[ωB97X-D3(BJ)] gaseous CrCp(CO)2(NO)⁺, doublet, cation of: dicarbonyl(cyclopentadienyl)(nitrosyl)chromium: Hirshfeld atomic charge of Cr = 0.43 e, cyclopentadienyl Hirshfeld charge q(Cp) = 0.26 e, net Hirshfeld charge of each carbonyl (CO) ligand = 0.17 e, Hirshfeld fragment charge, NO = -0.03 e, Hirshfeld ρ_s(Cr) = 1.63, cyclopentadienyl ligand spin population from Hirshfeld analysis = 0.01